crystal, theory, result
"In₀.₁₈₇₅Al₀.₈₁₂₅P₀.₄₃₇₅Sb₀.₅₆₂₅–InP heterointerface, coherently strained to (001)-oriented InP", HSE06 with spin–orbit coupling, electron barrier from the first layer into the second -0.529 eV; hole barrier from the first layer into the second 0.511 eV; calculated first layer's gap 1.40 eV; calculated second layer's gap 1.38 eV
P-62m Pd2Ge(10-10) on Pnma Ba3GeO(010), r²SCAN+rVV10, shortest distance across 1.85 Å; interface dipole 2.30 eV